Calculated properties

1. wurtzite AlN (P63mc), B on Al's site next to Ca on Al's site, charge +1, spin 1, about C1 symmetry, nucleus: Al with 4 N at 1.83 to 1.91 Å, 1.91 Å from the atom with the most spin: PBEsol on HSE06 geometries (remark: the isotropic part lacks core polarization) isotropic ²⁷Al hyperfine coupling a -11.6 MHz, axial ²⁷Al hyperfine coupling b (A∥ = a + 2b) 0.47 MHz
2. sapphire (Al$_2$O$_3$), Mo substituting for Al, charge -1, spin 1, about C3 symmetry, nucleus: Al with 6 O at 1.88 to 2.00 Å, 2.53 Å from the atom with the most spin: DD-PBE0 on HSE06 geometries (remark: the isotropic part lacks core polarization) isotropic ²⁷Al hyperfine coupling a -9.68 MHz, axial ²⁷Al hyperfine coupling b (A∥ = a + 2b) 0.40 MHz